Task: estimate the TASK result for KMg₄PAs₂ (P4/mmm).
Answer: hole mass (harmonic mean over directions) 0.701 m_e

Q: What does DFT-r2SCAN give for FeIr₃ (P6₃/mmc) (at the lattice parameters of MoIr₃)?
A: The theoretical band gap is 0.0 eV.